First-principles data

| Compound | Space group | Method | Mean Bader charge (La) [e] | Mean Bader charge (Co) [e] | Mean Bader charge (N) [e] |
|---|---|---|---|---|---|
| La₂CoN₃ | Immm | r2SCAN | 1.84 | 0.88 | -1.52 |